DFT results

Crystal, System, Functional, Remark, "Rh 3d5/2 binding energy (referenced to the Fermi level, calibrated to one measured line) [eV]", Rh 3d5/2 CLS relative to the substrate component [eV], Initial-state Rh 3d5/2 chemical shift referenced to the substrate signal [eV], "Rh 3d5/2 XPS shift due to final-state effects, measured from the substrate's own peak [eV]"
Rh(111) (clean surface), "surface Rh atom (bonded to 9 Rh, and to W of the adsorbate; 0.1 Å above the adsorbate-free surface's top heavy atom; one of 2 alike) beside the adsorbed product of the step WCl4* → WCl3* + Cl* (earlier: WCl5 dissociates at its bond to Cl), coverage = 1.01/nm2", r2SCAN ΔSCF on r2SCAN+rVV10 geometries, "its lab check passed, but had no case like this; the product may have lower forms", 307.25, 0.03, -0.27, 0.30